HF-mediated Si–O bond scission in the SiO2 model cluster SiF3-OSi(OH)3 in water, 1 further explicit water, etchant at 1 mol/L, associative path by LC-ωPBE-D3(BJ)/SMD//B3LYP-D4 (remark: this method missed its lab check; the change with temperature is unreliable; rough, as its top isn't a saddle) → log10 of the reaction rate per bond in 1/s from the Eyring equation at 80 °C with 1 M etchant 5.4
the aqueous cleavage of the Si-O bond of Si(OH)3-OSi(OSiH3)3 (a cluster model of SiO2) by water, 3 further explicit waters, in pure water, associative path by ωB97M-V/C-PCM//B3LYP-D4 (remark: this method missed its lab check; the change with temperature is unreliable) → log10 k (Eyring, per bond, k in s⁻¹, 80 °C, pure water) -1.4, log10 k (Eyring, per bond, k in s⁻¹, 160 °C, pure water) -0.7
aq. H2O2 oxidation of Ga(OH)2(H2O)-SbH2 (Ga-Sb bond, GaSb cluster model), 3 further explicit waters, etchant at 1 mol/L, multistep oxidation by r2SCAN-D4/SMD//B3LYP-D4 (remark: this method missed its lab check; B3LYP-D4 and ωB97M-V disagree, so the saddle may be misplaced; the metal has fewer neighbors than in many solids, so may react far more easily than its film; the metal may hold too few waters; ωB97M-V's barriers on metals are below measured ones) → log10 of the reaction rate per bond in 1/s from the Eyring equation at 25 °C with 1 M etchant 2.7
the aqueous oxidation of the Ge-Si bond of GeH(SiH3)(OH)-SiH3 (a cluster model of SiGe) by H2O2 with NH3, 3 further explicit waters, etchant at 1 mol/L, its parts already together, multistep oxidation by PBE0-D3(BJ)/SMD//B3LYP-D4 (remark: this method missed its lab check; the change with temperature is unreliable; ωB97M-V's barriers for Ge and SiGe are far above those from measured etch rates) → log10 of the Eyring rate constant per bond (s⁻¹) at 80 °C and 1 M preassociated etchant 2.5
Sc-O bond scission by aqueous HF2⁻ in Sc(OH)2(H2O)-OSi(OH)3 (a model cluster for Sc silicate), 3 further explicit waters, etchant at 1 mol/L, a path on which the metal first binds the new group by PBE0-D3(BJ)/SMD//B3LYP-D4 (remark: this method missed its lab check; the change with temperature is unreliable; the metal has fewer neighbors than in many solids, so may react far more easily than its film; the metal may hold too few waters; ωB97M-V's barriers on metals are below measured ones; forms with a further bridge, which can be much lower, were left out) → log10 of the reaction rate per bond in 1/s from the Eyring equation at 80 °C with 1 M etchant 7.0
the aqueous cleavage of the Mo-O bond of MoO2(OH)-OMoO2OH (a cluster model of MoO3) by OH⁻, 3 further explicit waters, etchant at 1 mol/L, hydrolysis by DLPNO-CCSD(T)/CBS//B3LYP-D4 plus ωB97M-V/SMD solvation (remark: this method missed its lab check; the change with temperature is unreliable; the metal has fewer neighbors than in many solids, so may react far more easily than its film; the metal may hold too few waters; ωB97M-V's barriers on metals are below measured ones; forms with a further bridge, which can be much lower, were left out) → log10 of the reaction rate per bond in 1/s from the Eyring equation at 80 °C with 1 M etchant 5.9
the aqueous cleavage of the Si-Si bond of SiH3-SiH3 (a cluster model of silicon) by F⁻, 1 further explicit water, etchant at 1 mol/L, associative path by ωB97M-V/C-PCM//B3LYP-D4 (remark: this method missed its lab check; the change with temperature is unreliable; rough, as its top isn't a saddle; with so few waters the barrier may be far off) → log10 of the reaction rate per bond in 1/s from the Eyring equation at 80 °C with 1 M etchant 5.6
neutral Mo–O bond hydrolysis in MoO2(OH)–OMoO2OH (MoO3 cluster model) in water, 4 further explicit waters, in pure water, hydrolysis by PBE0-D3(BJ)/SMD//B3LYP-D4 (remark: this method missed its lab check; the change with temperature is unreliable; the metal has fewer neighbors than in many solids, so may react far more easily than its film; the metal may hold too few waters; ωB97M-V's barriers on metals are below measured ones; forms with a further bridge, which can be much lower, were left out) → log10 k (Eyring, per bond, k in s⁻¹, 80 °C, pure water) 8.8, log10 k (Eyring, per bond, k in s⁻¹, 160 °C, pure water) 7.5
Si–Si bond rupture in aqueous medium with OH⁻ as the etching species (silicon represented by the cluster SiH(SiH3)2–SiH3), 4 further explicit waters, etchant at 1 mol/L, associative path by r2SCAN-D4/SMD//B3LYP-D4 (remark: this method missed its lab check; the change with temperature is unreliable) → log10 of the reaction rate per bond in 1/s from the Eyring equation at 80 °C with 1 M etchant 1.8
H3PO4-mediated Mo–O bond scission in the MoO3 model cluster MoO2(OH)-OMoO2OH in water, 4 further explicit waters, etchant at 1 mol/L, a path on which the metal first binds the new group by LC-ωPBE-D3(BJ)/SMD//B3LYP-D4 (remark: this method missed its lab check; the change with temperature is unreliable; the metal has fewer neighbors than in many solids, so may react far more easily than its film; the metal may hold too few waters; ωB97M-V's barriers on metals are below measured ones; forms with a further bridge, which can be much lower, were left out) → log10 of the reaction rate per bond in 1/s from the Eyring equation at 80 °C with 1 M etchant 6.4, log10 of the reaction rate per bond in 1/s from the Eyring equation at 160 °C with 1 M etchant 7.0
Si–Ge bond cleavage in Si(OH)2F-GeH3 (a cluster model of SiGe) by OH⁻ in aqueous solution, 3 further explicit waters, etchant at 1 mol/L, associative path by ωB97M-V/C-PCM//B3LYP-D4 (remark: this method missed its lab check; the change with temperature is unreliable; ωB97M-V's barriers for Ge and SiGe are far above those from measured etch rates) → log10 of the reaction rate per bond in 1/s from the Eyring equation at 80 °C with 1 M etchant 6.4
hydrolytic cleavage of the silicon–germanium bond of the SiGe model compound SiH(GeH3)2-GeH3 facilitated by aqueous NH3, 3 further explicit waters, etchant at 1 mol/L, direct path with no adduct by r2SCAN-D4/SMD//B3LYP-D4 (remark: this method missed its lab check; the change with temperature is unreliable; ωB97M-V's barriers for Ge and SiGe are far above those from measured etch rates) → log10 of the reaction rate per bond in 1/s from the Eyring equation at 80 °C with 1 M etchant 0.4